Calculated properties

Compound, System, Functional, Remark, Result
Pca21-phase ZrO2 doped with 6.25% La and 6.25% Gd (cation-site basis) and containing 3.12% compensating O vacancies (O-site basis), "0 GPa, Zr28La2Gd2O62 quasirandom supercell, single configuration", DFT-PBEsol, the polar phase is strongly distorted; linear only in small fields, mean static permittivity (at fixed strain) 32.3; static permittivity along the long axis a (at fixed strain) 24.1; static permittivity along b (at fixed strain) 30.1; static permittivity along the polar axis c (at fixed strain) 42.7
polar orthorhombic (Pca21) ZrO2 with Sn on 12.5% of the cation sites, "stress-free, one quasi-random Zr28Sn4O64 cell", DFT (LDA), -, mean static permittivity (at fixed strain) 24.3; static permittivity along the long axis a (at fixed strain) 20.4; static permittivity along b (at fixed strain) 25.8; static permittivity along the polar axis c (at fixed strain) 26.6
3.12 cat.% Ge-doped tetragonal ZrO2 (P42/nmc) with 1.56% uncompensated O vacancies per O site, "0 GPa, Zr31GeO63 quasirandom supercell, single configuration", DFT-PBEsol, the same calculation in r2SCAN+rVV10 missed its lab check, mean static permittivity (at fixed strain) 47.4; lowest principal static permittivity (at fixed strain) 21.0; middle principal static permittivity (at fixed strain) 59.9; highest principal static permittivity (at fixed strain) 61.4
"tetragonal (P42/nmc) Hf0.5Zr0.5O2 with La on 6.25% of the cation sites, compensating vacancies on 1.56% of the O sites and uncompensated vacancies on 1.56% of the O sites", "stress-free, one quasi-random Hf15Zr15La2O62 cell", DFT (LDA), "the same calculation in r2SCAN+rVV10 missed its lab check; the tetragonal cell is distorted, and is tetragonal only on average; the cell is held, and may deform if free; linear only in small fields; functionals disagree widely", mean static permittivity (at fixed strain) 37.6; lowest principal static permittivity (at fixed strain) 24.7; middle principal static permittivity (at fixed strain) 40.0; highest principal static permittivity (at fixed strain) 48.0
polar orthorhombic (Pca21) ZrO2 with Ce on 6.25% of the cation sites, "(001) film at -3% biaxial strain, one quasi-random Zr30Ce2O64 cell", DFT (LDA), not checked against measurements, mean static permittivity (at fixed strain) 24.4; static permittivity normal to the film (at fixed strain) 27.8; mean optical permittivity 5.67; static permittivity along the long axis a (at fixed strain) 20.4; static permittivity along b (at fixed strain) 25.0; static permittivity along the polar axis c (at fixed strain) 27.8
"ZrO2:In (Pca2₁, 6.25% cation-site substitution, 1.56% of O sites vacant for charge balance)", "(001) film, biaxial strain ε = -2%, one quasi-random cation arrangement in a Zr30In2O63 cell", DFT-PBEsol, not checked against measurements, mean static permittivity (at fixed strain) 24.4; static permittivity normal to the film (at fixed strain) 27.3; mean optical permittivity 5.46; static permittivity along the long axis a (at fixed strain) 20.8; static permittivity along b (at fixed strain) 25.2; static permittivity along the polar axis c (at fixed strain) 27.3
"cation–anion codoped Pca2₁ HfO2 (Nb on 3.12% of cation sites, N on 1.56% of anion sites)", "0 GPa, Hf31NbO63N quasirandom supercell, single configuration", DFT-r2SCAN, -, mean static permittivity (at fixed strain) 22.3; static permittivity along the long axis a (at fixed strain) 19.4; static permittivity along b (at fixed strain) 24.4; static permittivity along the polar axis c (at fixed strain) 23.1
"Al-substituted rutile TiO2 (8-f.u. supercell, 2 Al_Ti, 1 oxygen vacancy)", "most stable configuration found, (100)-oriented film, +2% in-plane biaxial strain, P1 symmetry, axes of the ideal rutile cell, monodomain at 0 K and fixed strain", DFT-PBEsol, "the same calculation in r2SCAN+rVV10 missed its lab check; the cell is polar, so this may be a frozen ferroelectric's response; undoped rutile TiO2 comes out much too soft", mean static permittivity 52.9; static permittivity normal to the film 28.5; static permittivity along a 28.5; static permittivity along b 31.2; static permittivity along c 99.1
o-ZrO2 (Pca21) with 6.25 cation % La filled layer by layer into adjacent cation planes stacked along [001] and compensating vacancies at 1.56% of the O positions, "Zr30La2O63 supercell, zero stress", DFT-r2SCAN, -, mean static permittivity (at fixed strain) 27.4; static permittivity along the long axis a (at fixed strain) 23.5; static permittivity along b (at fixed strain) 28.6; static permittivity along the polar axis c (at fixed strain) 30.2
tetragonal (P42/nmc) ZrO2 with Mg on 6.25% of the cation sites and compensating vacancies on 3.12% of the O sites, "clamped to the polar phase's (001) plane at +2% biaxial strain, in its own lowest orientation, one quasi-random Zr30Mg2O62 cell", r2SCAN+rVV10, "this method missed its lab check; the tetragonal cell is distorted, and is tetragonal only on average; the cell is held, and may deform if free; linear only in small fields", "mean static permittivity (at fixed strain) 102.5; static permittivity normal to the film (at fixed strain, with its fourfold axis in the film's plane) 55.1; lowest principal static permittivity (at fixed strain) 20.2; middle principal static permittivity (at fixed strain) 47.3; highest principal static permittivity (at fixed strain) 240.0"
"HfO2:Sr (Pca2₁, Sr on 6.25% of cation sites, 3.12% of O sites vacant for charge balance), dopants filling adjacent (010) cation planes in turn", "Hf30Sr2O62 supercell, zero stress", DFT-PBEsol, -, mean static permittivity (at fixed strain) 22.7; static permittivity along the long axis a (at fixed strain) 21.2; static permittivity along b (at fixed strain) 23.3; static permittivity along the polar axis c (at fixed strain) 23.6
"Hf0.5Zr0.5O2:(Ca,W) in the polar Pca2₁ phase, on 6.25% and 6.25% of cation sites respectively", "0 GPa, Hf14Zr14Ca2W2O64 quasirandom supercell, single configuration", DFT-HSE06, -, mean static permittivity (at fixed strain) 24.6; static permittivity along the long axis a (at fixed strain) 20.7; static permittivity along b (at fixed strain) 27.0; static permittivity along the polar axis c (at fixed strain) 26.1
m-HfO2 (P21/c), "in-plane lattice fixed to the polar phase's (101) plane at -2% biaxial strain, most stable orientation of this phase", DFT-PBEsol, not checked against measurements; the monoclinic phase is strongly distorted, "mean static permittivity (at fixed strain) 28.8; static permittivity normal to the film (at fixed strain, with its long axis at about 45° to the film's normal, its twofold axis in the film's plane and the normal within its acute angle) 22.1; mean optical permittivity 4.94; lowest principal static permittivity (at fixed strain) 16.4; middle principal static permittivity (at fixed strain) 23.5; highest principal static permittivity (at fixed strain) 46.6"
"ZrO2:Ca (Pca2₁, 3.12% cation-site substitution, 1.56% of O sites vacant for charge balance)", "(001) film, biaxial strain ε = 0%, one quasi-random cation arrangement in a Zr31CaO63 cell", DFT (LDA), not checked against measurements, mean static permittivity (at fixed strain) 24.7; static permittivity normal to the film (at fixed strain) 26.8; mean optical permittivity 5.42; static permittivity along the long axis a (at fixed strain) 21.1; static permittivity along b (at fixed strain) 26.1; static permittivity along the polar axis c (at fixed strain) 26.8
monoclinic (P21/c) HfO2 with Zr on 50% of the cation sites, "stress-free, one quasi-random Hf16Zr16O64 cell", DFT (LDA), -, mean static permittivity (at fixed strain) 18.5; lowest principal static permittivity (at fixed strain) 15.0; middle principal static permittivity (at fixed strain) 19.2; highest principal static permittivity (at fixed strain) 21.2
"Ti-doped t-HfO2 (P42/nmc, 6.25% Ti on cation sites)", "in-plane lattice fixed to the polar phase's (111) plane at +3% biaxial strain, most stable orientation of this phase, one Hf30Ti2O64 special quasirandom structure", DFT-r2SCAN, "the same calculation in r2SCAN+rVV10 missed its lab check; the tetragonal cell is distorted, and is tetragonal only on average", "mean static permittivity (at fixed strain) 34.4; static permittivity normal to the film (at fixed strain, with its fourfold axis at about 55° to the film's normal) 26.4; lowest principal static permittivity (at fixed strain) 18.6; middle principal static permittivity (at fixed strain) 31.8; highest principal static permittivity (at fixed strain) 52.9"
polar Pca2₁ phase of Hf0.5Zr0.5O2 with 6.25 cat.% Ti, "(001) film, biaxial strain ε = -2%, one quasi-random cation arrangement in a Hf15Zr15Ti2O64 cell", DFT (LDA), not checked against measurements, mean static permittivity (at fixed strain) 22.8; static permittivity normal to the film (at fixed strain) 23.5; mean optical permittivity 5.49; static permittivity along the long axis a (at fixed strain) 20.1; static permittivity along b (at fixed strain) 24.6; static permittivity along the polar axis c (at fixed strain) 23.5
perovskite SrHfO3 with 1 Ga_Hf and 1 Nb_Hf substitutions in 8 formula units, "lowest arrangement found, stress-free, space group P-1, pseudocubic axes a ≤ b ≤ c, single domain at 0 K and fixed strain", DFT (LDA), the same calculation in r2SCAN+rVV10 missed its lab check, mean static permittivity 32.5; static permittivity along a 33.1; static permittivity along b 30.8; static permittivity along c 33.6
N-doped Pca2₁ HfO2 with N substituting on 3.12% of the anion sublattice and compensating O vacancies on 1.56% of O sites, "Hf32O61N2 cell, film with (111) orientation at -2% equibiaxial strain", DFT-r2SCAN, not checked against measurements, mean static permittivity (at fixed strain) 20.5; static permittivity normal to the film (at fixed strain) 21.9; mean optical permittivity 4.79; static permittivity along the long axis a (at fixed strain) 18.4; static permittivity along b (at fixed strain) 21.5; static permittivity along the polar axis c (at fixed strain) 21.7
"monoclinic (P21/c) HfO2 with Y on 12.5% of the cation sites and compensating vacancies on 3.12% of the O sites, with the dopants filling adjacent cation planes in turn, normal to the polar phase's a axis", "Hf28Y4O62 supercell, zero stress", DFT-r2SCAN, -, mean static permittivity (at fixed strain) 17.2; lowest principal static permittivity (at fixed strain) 14.6; middle principal static permittivity (at fixed strain) 18.0; highest principal static permittivity (at fixed strain) 19.2
tetragonal ZrO2 (P42/nmc) whose cation sites are 6.25% La and 3.12% Si and whose O sites are 1.56% vacant for charge compensation, "0 GPa, Zr29La2SiO63 quasirandom supercell, single configuration", DFT (LDA), the same calculation in r2SCAN+rVV10 missed its lab check, mean static permittivity (at fixed strain) 33.2; lowest principal static permittivity (at fixed strain) 23.4; middle principal static permittivity (at fixed strain) 37.6; highest principal static permittivity (at fixed strain) 38.6
"lanthanum-doped Hf0.5Zr0.5O2, monoclinic P21/c polymorph, 6.25% cation-site substitution, 1.56% of O sites vacant as compensation", "in-plane lattice fixed to the polar phase's (111) plane at -3% biaxial strain, most stable orientation of this phase, one Hf15Zr15La2O63 special quasirandom structure", r2SCAN+rVV10, not checked against measurements, "mean static permittivity (at fixed strain) 20.2; static permittivity normal to the film (at fixed strain, with its long axis at about 55° to the film's normal, its twofold axis at about 55° to the film's normal and the normal within its acute angle) 21.0; mean optical permittivity 4.80; lowest principal static permittivity (at fixed strain) 16.1; middle principal static permittivity (at fixed strain) 20.6; highest principal static permittivity (at fixed strain) 24.0"
"Hf0.5Zr0.5O2:Mg (Pca2₁, 9.38% cation-site substitution, 4.69% of O sites vacant for charge balance)", "0 GPa, Zr15Hf14Mg3O61 quasirandom supercell, single configuration", DFT-r2SCAN, -, mean static permittivity (at fixed strain) 25.1; static permittivity along the long axis a (at fixed strain) 20.3; static permittivity along b (at fixed strain) 25.2; static permittivity along the polar axis c (at fixed strain) 29.9
"HfO2:La (Pca2₁, 6.25% cation-site substitution, 1.56% of O sites vacant for charge balance)", "(111) film, biaxial strain ε = -1%, one quasi-random cation arrangement in a Hf30La2O63 cell", DFT-PBEsol, not checked against measurements, mean static permittivity (at fixed strain) 22.7; static permittivity normal to the film (at fixed strain) 23.7; mean optical permittivity 5.12; static permittivity along the long axis a (at fixed strain) 20.5; static permittivity along b (at fixed strain) 24.2; static permittivity along the polar axis c (at fixed strain) 23.3
polar orthorhombic (Pca21) HfO2 with Sc on 6.25% of the cation sites and compensating vacancies on 1.56% of the O sites, "(001) film at -2% biaxial strain, one quasi-random Hf30Sc2O63 cell", DFT-PBEsol, not checked against measurements, mean static permittivity (at fixed strain) 20.7; static permittivity normal to the film (at fixed strain) 22.0; mean optical permittivity 5.11; static permittivity along the long axis a (at fixed strain) 18.4; static permittivity along b (at fixed strain) 21.7; static permittivity along the polar axis c (at fixed strain) 22.0
"HfO2:(Y,Ta) in the polar Pca2₁ phase, on 6.25% and 6.25% of cation sites respectively", "(001) film, biaxial strain ε = -2%, one quasi-random cation arrangement in a Hf28Y2Ta2O64 cell", DFT (LDA), not checked against measurements, mean static permittivity (at fixed strain) 20.4; static permittivity normal to the film (at fixed strain) 20.8; mean optical permittivity 5.20; static permittivity along the long axis a (at fixed strain) 18.2; static permittivity along b (at fixed strain) 22.1; static permittivity along the polar axis c (at fixed strain) 20.8
tetragonal (P42/nmc) Hf0.5Zr0.5O2 with Ge on 18.8% of the cation sites, "stress-free, one quasi-random Hf13Zr13Ge6O64 cell", DFT (LDA), "the same calculation in r2SCAN+rVV10 missed its lab check; the tetragonal cell is distorted, and is tetragonal only on average", mean static permittivity (at fixed strain) 32.7; lowest principal static permittivity (at fixed strain) 18.7; middle principal static permittivity (at fixed strain) 32.5; highest principal static permittivity (at fixed strain) 46.9
polar Pca2₁ phase of ZrO2 with 6.25 cat.% Ti, "(001) film, biaxial strain ε = 0%, one quasi-random cation arrangement in a Zr30Ti2O64 cell", r2SCAN+rVV10, not checked against measurements, mean static permittivity (at fixed strain) 27.8; static permittivity normal to the film (at fixed strain) 30.6; mean optical permittivity 5.17; static permittivity along the long axis a (at fixed strain) 22.8; static permittivity along b (at fixed strain) 30.0; static permittivity along the polar axis c (at fixed strain) 30.6
anatase TiO2 with 2 Sc for Ti and 2 F for O in 8 formula units, "lowest arrangement found, stress-free, space group C2/m, the ideal anatase cell's axes a ≤ b, single domain at 0 K and fixed strain", DFT (LDA), the same calculation in r2SCAN+rVV10 missed its lab check, mean static permittivity 30.0; static permittivity along a 34.6; static permittivity along b 38.1; static permittivity along c 17.4
"HfO2:Tm (Pca2₁, 12.5% cation-site substitution, 3.12% of O sites vacant for charge balance)", "0 GPa, Hf28Tm4O62 quasirandom supercell, single configuration", DFT-HSE06, -, mean static permittivity (at fixed strain) 21.6; static permittivity along the long axis a (at fixed strain) 18.6; static permittivity along b (at fixed strain) 21.8; static permittivity along the polar axis c (at fixed strain) 24.4
"baddeleyite-type (P21/c) Hf0.5Zr0.5O2 with Al substituting 6.25% of the cations, dopant-compensating vacancies on 1.56% of the O sites and additional uncompensated vacancies on 3.12% of the O sites", "0 GPa, Hf15Zr15Al2O61 quasirandom supercell, single configuration", r2SCAN+rVV10, not checked against measurements, mean static permittivity (at fixed strain) 18.4; mean optical permittivity 5.04; lowest principal static permittivity (at fixed strain) 15.3; middle principal static permittivity (at fixed strain) 19.2; highest principal static permittivity (at fixed strain) 20.7
cation–anion co-doped tetragonal HfO2 (P42/nmc) with Sc on 6.25% of cation sites and F on 3.12% of anion sites, "0 GPa, Hf30Sc2O62F2 quasirandom supercell, single configuration", DFT (LDA), the same calculation in r2SCAN+rVV10 missed its lab check, mean static permittivity (at fixed strain) 63.1; lowest principal static permittivity (at fixed strain) 18.7; middle principal static permittivity (at fixed strain) 72.8; highest principal static permittivity (at fixed strain) 97.9